Calculated properties

| Compound | Symmetry | System | Theory | Remark | Result |
|---|---|---|---|---|---|
| diamond cubic Si | Fd-3m | S on Si's site next to Se on Si's site, net spin 0 μB at charge +2 and 1 μB at charge +1 | DFT-r2SCAN | such values missed their lab check | relaxation energy (charge +2, from the geometry of charge +1) 0.02 eV; Huang Rhys factor (charge +2, from the geometry of charge +1) 0.85; effective phonon energy (charge +2, along the +2/+1 configuration coordinate) 24 meV; relaxation energy (charge +1, from the geometry of charge +2) 0.02 eV; Huang Rhys factor (charge +1, from the geometry of charge +2) 0.83; effective phonon energy (charge +1, along the +2/+1 configuration coordinate) 23 meV |
| initially bare 4H-SiC(11-20), after adsorbing 7.5 O per nm² | - | reaction 1/2 O2(g) → O(surface), 1.07 nm² cell | HSE06//r2SCAN+rVV10 | r2SCAN+rVV10 missed its lab check on metals; a rebuilt layer, which a real surface needn't reach | mean reaction energy (from zero up to this coverage) -4.27 eV; mean reaction energy (from 3.7 per nm² up to this coverage) -4.63 eV |
| N replacing O near the interface of an amorphous SiO2 layer on amorphous InGaZnO4 | - | site in the amorphous InGaZnO4 film, 2.5 Å off interface 1, bonds to 1 gallium, 1 indium and 1 zinc | DFT-HSE06 | one site in one model; the glass itself may hold the carrier; includes a wider rearrangement of the stack; not converged with the cell's size; this method missed its lab check | transition level above valence band of amorphous InGaZnO4 (+2/-1) 1.88 eV; transition level below conduction band of amorphous InGaZnO4 (+2/-1) 0.74 eV; transition level above valence band of amorphous SiO2 (+2/-1) 2.25 eV; transition level below conduction band of amorphous SiO2 (+2/-1) 5.22 eV |
| bare germanium (100) with p(2×2) dimer buckling | - | one impact of a neutral 50 eV Ar atom, normal incidence, b = 0.78 Å and 1.28 Å to Ge atoms at 3.0 Å and 4.4 Å below the top respectively, T_s = 0 K, depth counted from the highest atom of the host, positive below | r2SCAN molecular dynamics | one trajectory, not a mean | distance from the projectile to its nearest atom (at 26.7 fs) 1.60 Å; distance from the projectile to its nearest atom (at 30 fs) 1.44 Å; distance from the projectile to its nearest atom (at 89.8 fs) 2.28 Å; distance from the projectile to its nearest atom (at 218.1 fs) 2.60 Å; distance from the projectile to its nearest atom (at 419.1 fs) 3.33 Å; distance from the projectile to its nearest atom (at 608.1 fs) 4.29 Å |
| CH3N(CH3)CH2CHCH2 on a NiSi(010) surface terminated by both Ni and Si atoms (indexed with b < a < c) | - | - | r2SCAN+rVV10//rev-vdW-DF2 | the same calculation in rev-vdW-DF2 missed its lab check on binding energies | harmonic free energy of adsorption at 10 Pa (200 °C) -1.80 eV; harmonic free energy of adsorption at 10 Pa (300 °C) -1.47 eV; harmonic free energy of adsorption at 10 Pa (400 °C) -1.15 eV |
| MoC | P-6m2, no. 187 | point defect Be_Mo, chemical potentials bounded by the elemental phases or spontaneous vacancy formation, competing compounds not considered | DFT-r2SCAN | not checked against measurements | solution energy (Mo-rich, Be from bulk Be) 4.21 eV; solution energy (C-rich, Be from bulk Be) 3.78 eV |
| second Si–N cleavage intermediate of Si(NH2)3-NH2 (SiN_x cluster model) in water with OH⁻ as the attacking species | - | 1 further explicit water, etchant at 1 mol/L, associative path; at this point: adduct | ωB97M-V/SMD//B3LYP-D4 | - | Si-N Wiberg bond order (bond to the leaving group) 0.74; intrinsic atomic orbital charge on the central Si 1.71 e; intrinsic atomic orbital charge on the leaving N -1.06 e; Si-O Wiberg bond order (new bond) 0.56 |
| cubic Y2O3 | Ia-3, no. 206 | Hf_Y–v_Y, charge state -2, on the Y site with 6 O neighbors at 2.28 Å and the Y site with 6 O neighbors at 2.25–2.33 Å | DFT-r2SCAN | such values missed their lab check | initial-state O 1s binding-energy shift from the perfect crystal (one atom 3.3 Å from the defect's centre) -1.21 eV; initial-state O 1s binding-energy shift from the perfect crystal (one atom 3.8 Å from the defect's centre) -0.20 eV; initial-state O 1s binding-energy shift from the perfect crystal (one atom 4.1 Å from the defect's centre) -1.25 eV; initial-state O 1s binding-energy shift from the perfect crystal (one atom 4.2 Å from the defect's centre) -1.25 eV |
| CuAu-I ordered In0.5Ga0.5As | P-4m2, no. 115 | S_As–v_In, chemically ordered alloy, most stable configuration at every charge state | DFT-r2SCAN | one charge would lose its carrier to a band; not checked against measurements | transition level above valence band (-1/-2) 0.33 eV; pressure coefficient of the transition level's height above the valence band (-1/-2) 4 meV/GPa; pressure coefficient of the transition level's depth below the conduction band (-1/-2) 92 meV/GPa |
| a-InGaO (In:Ga = 1:1) | - | In atom (bonded to 6 O; 3.56 Å from the defect) at interstitial H (charge -1; as a hydroxyl; nearest metals Ga at 2.3 Å, Ga at 2.5 Å, In at 2.5 Å, In at 3.2 Å and In at 3.2 Å) | DFT-r2SCAN | such values missed their lab check, which had only other elements; a learned potential made the glass; metals trap two of the electrons, and in HSE06 such forms are almost never as stable as charge +1; includes a lasting rearrangement of the glass | quadrupole coupling C_Q of ¹¹⁵In -287 MHz; field-gradient asymmetry η 0.87 |
| the reaction N2H4* → 2 NH2* on Rh(211) precovered with 1.7 (Cp) per nm² | - | 1.78 nm² cell | rev-vdW-DF2 | this method missed its lab check on clean surfaces' barriers; the search may have missed a lower arrangement of the layer; any barrier to entering the layer is left out | energy of the transition state relative to the gas-phase reactant -1.13 eV |
| amorphous 3:2:1 indium-gallium-zinc oxide | - | O atom (bonded to 3 In and 1 Ga; 3.54 Å from the defect) at an O vacancy holding one H (charge +1; as H on metal; the missing O was bonded to 3 In and 1 Ga; nearest metals In at 2.1 Å, In at 2.3 Å, In at 2.3 Å, Ga at 2.4 Å and Ga at 3.7 Å) | DFT-r2SCAN | not checked against measurements; a learned potential made the glass; without the cell's charged background, about 0.2 eV higher per unit of positive charge; with the core hole its sign may differ | initial-state O 1s binding-energy shift (relative to its element's mean in the defect-free film) 0.42 eV; initial-state O 1s binding-energy shift (relative to the same atom without the defect) 0.05 eV |